Simulation summary

near-interface oxygen vacancy in a-SiO₂/a-InGaZnO₄, 5.6 Å into the a-SiO₂ from interface 2; HISS (remark: one site in one model; shallow levels aren't counted); q(EF = E_VBM), a-InGaZnO₄ 2 e; stable charge state with the Fermi level at the conduction band minimum of a-InGaZnO₄ 0.00 e
V_O–N complex near the a-Al₂O₃/a-InGaZnO₄ interface, 0.4 Å into the a-Al₂O₃ from interface 2; HISS (remark: one site in one model; shallow levels aren't counted; includes a wider rearrangement of the stack; a more oxidized form may be more stable); q(EF = E_VBM), a-InGaZnO₄ 5 e
O interstitial near the amorphous HfO₂/amorphous InGaZnO₄ interface, 6.1 Å into the amorphous InGaZnO4 from interface 1, bonded to 1 In + 1 O + 1 Zn at charge 0, bonded to 3 Ga + 1 In at charge -2; TASK (remark: one site in one model; shallow levels aren't counted); q(EF = E_VBM), a-InGaZnO₄ 0.00 e; stable charge state with the Fermi level at the conduction band minimum of a-InGaZnO₄ -2 e